crystal	space group	case	method	Voronoi spin population of the atom [electrons]	s contribution to the site's PAW-sphere spin magnetisation [electrons]	p-projected spin magnetization within the atom's PAW sphere [electrons]	d-projected spin magnetization within the atom's PAW sphere [electrons]
diamond cubic Si	Fd3̄m	S(Si)–V(Si) center, charge +1, spin 1/2, about Cs symmetry, nucleus: Si with 4 Si at 2.35 to 2.36 Å, 3.81 Å from the atom with the most spin	DFT-HSE06	0.036	0.003	0.014	0.001